We ran optB88-vdW//rev-vdW-DF2 on the reaction Al(CH3)2Cl* → Al(CH3)2* + Cl* on Al-terminated RuAl(100) precovered with 1.9 dmbd per nm² (1.61 nm² cell, dmbd: 2,3-dimethylbutadiene) (remark: the same calculation in rev-vdW-DF2 missed its lab check on clean surfaces' barriers; the barrier may be too high, as the path starts above the reactants' lowest state; the saddle has no imaginary mode on a rigid slab) and found that its intrinsic activation energy of the surface step, from the adsorbed reactant is 0.68 eV and its ETS relative to the gas-phase reactant is -0.95 eV.
We ran optB88-vdW//rev-vdW-DF2 on the formation of Al(N(CH3)2)3* and Cl* from Al(N(CH3)2)3Cl* on the NiAl(100) slab terminated by Al atoms (remark: the same calculation in rev-vdW-DF2 missed its lab check; DFT didn't follow the whole path) and found that its intrinsic activation energy of the surface step, from the adsorbed reactant is 0.56 eV.
When HCOOH* dissociation to COOH* + H* on CH2CHCH2/Rh(211) with 2.8 CH2CHCH2 species/nm² (1.07 nm² cell) is calculated with RPBE//rev-vdW-DF2 (remark: the layer rearranges into a higher form than its reference, and a lower one may exist; the reactant is unbound in this method, so this means little), the intrinsic activation energy of the surface step, from the adsorbed reactant is 0.43 eV.
We ran optB88-vdW//rev-vdW-DF2 on NH3* → NH2* + H* on Ru(10-15) at a DMBD precoverage of 1.2 nm⁻² (1.69 nm² cell, dmbd: 2,3-dimethylbutadiene) (remark: the same calculation in rev-vdW-DF2 missed its lab check on clean surfaces' barriers) and found that its intrinsic activation energy of the surface step, from the adsorbed reactant is 0.78 eV and its reverse reaction barrier with respect to separately adsorbed products is 1.50 eV.
We ran RPBE//rev-vdW-DF2 on the reaction HCOOH* → HCOO* + H* on Mo(110) precovered with 1.1 PhMe per nm² (1.75 nm² cell) and found that its intrinsic activation energy of the surface step, from the adsorbed reactant is 0.61 eV and its reverse reaction barrier with respect to separately adsorbed products is 1.75 eV.
When O abstraction from HCHO* forming CH2* and O* on Ir(111) functionalized with 3.1 acac per nm² (1.61 nm² cell, acac: acetylacetonate) is calculated with optB88-vdW//rev-vdW-DF2 (remark: the same calculation in rev-vdW-DF2 missed its lab check on clean surfaces' barriers; the layer rearranges into a higher form than its reference, and a lower one may exist; the layer has a lower arrangement that the search missed; the barrier may be too high, as the path starts above the reactants' lowest state; the search may have missed a lower arrangement of the layer), the intrinsic activation energy of the surface step, from the adsorbed reactant is 1.57 eV.